Simulation summary

A two-dimensional (2D) nanosheet of BiSbSeTe2 (R3m) (2 layers) was studied in HSE06@PBE (remark: doubtful), where its ionization potential equals 4.9 eV. Within PBE+D3(BJ), a sheet of Bi2Sb2Se3Te3 (Cm) (1 layer) is found to have a mean distance to the nearest neighbour of 2.905 Å, a height between the outermost atoms of 7.448 Å, a lattice constant a of 4.182 Å and a lattice constant b of 7.240 Å. Within DFT-PBEsol, Au4O3S3 (100) (C2) (17.1 Å film) is found to have an ionization potential of 5.8 eV. A sheet of TiSnS2TeSe was studied in DFT-PBE, where its mean distance to the nearest neighbour equals 2.541 Å, its height between the outermost atoms equals 3.337 Å, its lattice constant a equals 7.347 Å, its lattice constant b equals 7.476 Å, its mean distance from Se to its 3 nearest neighbours equals 2.694 Å and its mean distance from Te to its 3 nearest neighbours equals 2.956 Å. α-NaFeO2-type potassium bismuth disulfide (11-20) (8.3 Å film) was studied in HSE06@PBE, where its ionization potential equals 4.9 eV. A neutral vacant Te site (site 2 of 3) in a sheet of Bi2Sb2S3Te3 (20-atom cell) was studied in optB88-vdW, where its calculated gap between filled and empty levels equals 0.000 eV. The (010) facet of titanium monosilicide (TiSi) (Cmmm) (12.5 Å film) was studied in DFT-PBE, where its work function equals 3.6 eV. rock salt zirconium(III) nitride (110) (Fm-3m) (11.3 Å film) was studied in DFT (LDA), where its work function equals 3.1 eV. In experiments on ZrN (Fm-3m), the work function is 3.9 eV. A two-dimensional (2D) nanosheet of Sc2Ge2S5 (P-3m1) (2 layers) was studied in rev-vdW-DF2, where its electron affinity equals 5.2 eV. O on the C site in TaScC2 (R-3m) (1 in 14) was studied in DFT-PBE, where its substitution energy equals -4.4 eV. A neutral Ba vacancy (site 1 of 3) in Ba3CdF8 (Pm) (24-atom cell, from the pure elements) was studied in DFT-PBEsol, where its formation energy equals 12.6 eV. Within HSE06@PBE, WAg4O4 (110) (I4/mmm) (9.9 Å film) is found to have an electron affinity of 4.0 eV.